Simulation summary

compound, symmetry, case, theory, remark, result
NiV2F12, No. 2, "ultrathin sheet, 2-layer", LDA+U, -, computed bandgap 2.47 eV
AlIrCo4, F-43m, -, TM, -, D(E) averaged from about 0.4 eV below to about 0.4 eV above E_F 1.073 states/eV per atom; near-E_F spin polarization -63.34 %; largest single-site spin moment (m_max) 1.661 Bohr magnetons
W2Ru2CuNi3, No. 69, -, HSE06, -, computed bandgap 0.00 eV
Zn7Se5Te2, No. 160, "Cl incorporated on the Se sublattice (site 2 of 5), 1 out of 15", PET-OMat-S (machine-learned potential), -, substitutional energy 0.35 eV
Ba2CuGeSi2, Fmmm, -, LDA, -, D(E) averaged from about 0.4 eV below to about 0.4 eV above E_F 0.391 states/eV per atom
NbPd5Zn, No. 123, "Al incorporated on the Zn sublattice, 1 out of 4", v2-sregTM, -, D(E) averaged from about 0.4 eV below to about 0.4 eV above E_F 0.224 states/eV per atom
WPt2Ni (100) surface, No. 139, 7.6-Å-thick slab, HSE06, -, workfunction 5.51 eV
Rb3TlTa2S2Br10, No. 25, -, TPSS, doubtful: it includes the strain energy of another functional's geometry, ΔE_mix vs. I4mm Tl2TaSBr5 and I4mm Rb2TaSBr5 1.376 meV atom⁻¹